Simulation summary

Q: What does PBEsol give for Pt3Hg2 (No. 164)?
A: The density of states N(E) averaged over approximately EF ± 0.2 eV is 0.670 states/eV per atom, the arithmetic mean of the Voigt and Reuss shear moduli is 34.60 GPa, the polycrystalline Young's modulus (Hill) is 97.89 GPa, the elastic tensor component C11 is 229.6 GPa, the elastic tensor component C12 is 153.5 GPa and the elastic tensor component C13 is 173.0 GPa.